An O atom (bonded to 2 In and 1 Zn; 2.66 Å from the defect) at interstitial H (charge -1; as H on metal; nearest metals Zn at 1.6 Å, Zn at 1.7 Å, Ga at 2.7 Å, In at 2.9 Å and In at 3.3 Å) in amorphous InGaZnO4 (cooled at 3 K/ps) was studied in r2SCAN (remark: such values missed their lab check; a learned potential made the glass; usually not the lowest form at this charge), where its ¹⁷O NMR quadrupolar coupling parameter C_Q equals 4.74 MHz and its η (EFG) equals 0.21.